Calculated properties

Crystal  Symmetry  Functional  Result  experiment
RbNaAgSb  P21/m  r2SCAN+rVV10  Sb 5p PDOS per atom integrated over occupied states 4.5; mean energy of the filled antimony 5p states measured from the valence band edge -1.26 eV  -
Li2CrO4·2H2O  P212121, orthorhombic  DFT-r2SCAN  elastic constant C44 21.7 GPa; elastic constant C55 12.4 GPa; elastic constant C66 20.1 GPa  -
YCuSn  P63mc, hexagonal  DFT-r2SCAN  total DOS at the Fermi energy calculated with SOC 0.12 per eV per atom  -
La2O3  R-3  DFT-r2SCAN  E_above_hull 102 meV atom⁻¹; cohesive energy 6.86 eV/atom; crystal density 5.73 g/cm^3  La2O3 (P-3m1): cohesive energy = 7.04 eV per atom; La2O3 (hexagonal, P-3m1): density = 6.51 g/cm³ (X-ray)
Ca2AlNbO6  P21/c  DFT-r2SCAN  electron effective mass at 14° from the normal to the ab plane 1.6 mₑ; electron effective mass along b 2.2 mₑ; electron effective mass at 14° from the a axis 2.5 mₑ  -
Y5SiS4  I4/m, tetragonal  DFT-r2SCAN  elastic constant C16 24.7 GPa  -
TbPtSn  P-62m, hexagonal  DFT-r2SCAN  reflectance at 450 nm 42 %; reflectance at 550 nm 50 %; reflectance at 633 nm 54 %; reflectance at 650 nm 55 %  -
YAgAl4Ge2  R-3m, rhombohedral  DFT-r2SCAN  optical dielectric constant (real part, 633 nm) 14; imaginary part of the relative permittivity at 633 nm 22  -
Cs2GaNpBr6  C2/m, monoclinic  r2SCAN+U  Np 5f PDOS per atom integrated over occupied states 4.2; mean energy of the filled neptunium 5f states measured from the valence band edge -0.55 eV; Br 4p PDOS per atom integrated over occupied states 5.5; mean energy of the filled bromine 4p states measured from the valence band edge -2.65 eV  -
Fe4CoSi  P4/mmm  DFT-r2SCAN  atomic volume 11.2 A^3/atom  -
MgMn4Ta4Nb4O24  P1, triclinic  r2SCAN+U  ratio of bulk modulus to shear modulus 2.29; longitudinal sound velocity 5.84 km/s; sound velocity v_T (shear mode) 3.07 km/s; average acoustic velocity 3.43 km/s; θ_Debye 448 K; κ_L,min 1.3 W m⁻¹ K⁻¹  -
C20H20N6NiO10  P-1  r2SCAN+rVV10  opposite-spin valence band edge below the VBM 0.18 eV; energy of the other spin channel's band edge above the conduction band minimum 0.00 eV  -